MACE-MPA-0 (machine-learned potential) gives VGe2W3 in P4/mmm a lowest zone-centre optic mode frequency (negative when imaginary) of 61.30 cm⁻¹.

DFT (PBEsol) predicts that CaCu4P2 in R-3m has a lowest zone-centre optic mode frequency (negative when imaginary) of 95.14 cm⁻¹.